Computed values

bare cubic TaN(100), distorted, Si atom (bonded to O and 3 C) of intact adsorbed SiMe3(OMe), coverage 0.65 per nm² | PBEsol ΔSCF on r2SCAN+rVV10 geometries (remark: its lab check passed, but had no case like this; the thin slab distorts; the surface is metastable, as it has a lower form; the slab is probably too thin, so it may be 0.4 eV off; at best metastable, as a reacted form is lower; the hole is probably overscreened in this small cell) | binding energy of the Si 2p3/2 photoemission line (zero at the Fermi level, calibrated using one measured line): 102.58 eV
Si(111) with each topmost Si atom capped by a single OH group, band of the Mo-O stretch of O bonded to Mo and Si (mixed with the Si-O stretch of O bonded to Mo and Si; bend of OH bonded to Si; one mode per cell) at the reacting site after the step O-H* + MoO2Cl2 → O-MoO2Cl* + HCl, in-plane cell area of 1.2 nm² | PBEsol (remark: not checked against measurements; an idealized termination; the product may have lower forms; rough, from few k-points) | IIR per cell (in-plane, x + y): 100 km/mol